The reaction Si-H* + SiH3Me → Si-SiH2Me* + H2 (ligand exchange on a hydrogen-ended surface) on (2×1) dimer reconstruction of silicon (100) bearing one chemisorbed hydrogen atom on each dimer atom (1.18 nm² supercell) was studied in r²SCAN+rVV10 (remark: not checked against measurements; a lower path may exist; a state may be no true minimum), where its backward activation energy from the adsorbed product complex equals 2.44 eV.